Calculated properties

Q: What does r2SCAN+rVV10 give for Y₃Ag₃Bi₄ in I-43d?
A: The gap slope with pressure is 0.0 meV/GPa, the calculated gap slope with log volume is 0.00 eV, the calculated least direct gap slope with log volume is -1.20 eV and the hydrostatic bulk modulus is 70.9 GPa.